Calculated properties

## monoclinic BaMnAs2O8 in #12, neutral O-site vacancy (site 1 of 3), 36-atom cell
DFT-PBEsol results
remark: not the ground state
total spin moment per cell: 9 Bohr magnetons
max. atomic spin moment m_s: 2.564 Bohr magnetons